First-principles data

triclinic AgAu₂F₁₂ (P1̄) | r2SCAN+rVV10 | dE_g/dP: -12.1 meV/GPa | theoretical change in band gap per unit volumetric strain: 0.29 eV | theoretical change in the smallest direct energy gap per unit volumetric strain: 0.29 eV | normalized volume derivative of the magnetic moment, (V/M)(dM/dV): 0.03 | bulk modulus B: 24.3 GPa
triclinic C₈H₁₈Cl₂N₂O₂Zn (P1̄) | r2SCAN+rVV10 | dE_g/dP: 139 meV/GPa | theoretical change in band gap per unit volumetric strain: -1.99 eV | theoretical change in the smallest direct energy gap per unit volumetric strain: -1.99 eV | bulk modulus B: 14.3 GPa
orthorhombic IrPTe (Pbca) | r2SCAN | dE_g/dP: 10.6 meV/GPa | theoretical change in band gap per unit volumetric strain: -1.68 eV | theoretical change in the smallest direct energy gap per unit volumetric strain: -1.87 eV | bulk modulus B: 158 GPa
CaAl2Te4 (P4/nbm) | r2SCAN+rVV10 | dE_g/dP: -10.3 meV/GPa | theoretical change in band gap per unit volumetric strain: 0.31 eV | theoretical change in the smallest direct energy gap per unit volumetric strain: 0.79 eV | bulk modulus B: 30.6 GPa
trigonal Y₂CI₂ (P3̄m1) | r2SCAN+rVV10 | dE_g/dP: -56.1 meV/GPa | theoretical change in band gap per unit volumetric strain: 1.86 eV | theoretical change in the smallest direct energy gap per unit volumetric strain: 0.84 eV | bulk modulus B: 33.2 GPa
monoclinic Sr₆Si₂O (P2₁/c) | r2SCAN | dE_g/dP: 62.4 meV/GPa | theoretical change in band gap per unit volumetric strain: -1.75 eV | theoretical change in the smallest direct energy gap per unit volumetric strain: -1.34 eV | bulk modulus B: 28.1 GPa
C16H28N2O4 (P-1) | r2SCAN+rVV10 | dE_g/dP: -19.8 meV/GPa | theoretical change in band gap per unit volumetric strain: 0.24 eV | theoretical change in the smallest direct energy gap per unit volumetric strain: 0.09 eV | bulk modulus B: 12.0 GPa
La3AuS6 (P-1) | r2SCAN+rVV10 | dE_g/dP: 28.0 meV/GPa | theoretical change in band gap per unit volumetric strain: -1.58 eV | theoretical change in the smallest direct energy gap per unit volumetric strain: -0.95 eV | bulk modulus B: 56.3 GPa
CrTa2O6 (P21/c) | r2SCAN+U | dE_g/dP: -54.9 meV/GPa | theoretical change in band gap per unit volumetric strain: 9.29 eV | theoretical change in the smallest direct energy gap per unit volumetric strain: 8.10 eV | normalized volume derivative of the magnetic moment, (V/M)(dM/dV): 0.26 | bulk modulus B: 169 GPa
orthorhombic BaB₅O₇F₃ (Cmc2₁) | r2SCAN | dE_g/dP: 168 meV/GPa | theoretical change in band gap per unit volumetric strain: -4.52 eV | theoretical change in the smallest direct energy gap per unit volumetric strain: -4.52 eV | bulk modulus B: 26.9 GPa
tetragonal CrOF₃ (P4₁) | r2SCAN+U | dE_g/dP: -4.8 meV/GPa | theoretical change in band gap per unit volumetric strain: 0.18 eV | theoretical change in the smallest direct energy gap per unit volumetric strain: 0.48 eV | normalized volume derivative of the magnetic moment, (V/M)(dM/dV): -0.15 | bulk modulus B: 36.7 GPa
monoclinic Sr₂SnGeSe₄ (P2/m) | r2SCAN+rVV10 | dE_g/dP: -18.6 meV/GPa | theoretical change in band gap per unit volumetric strain: 0.97 eV | theoretical change in the smallest direct energy gap per unit volumetric strain: 0.97 eV | bulk modulus B: 52.1 GPa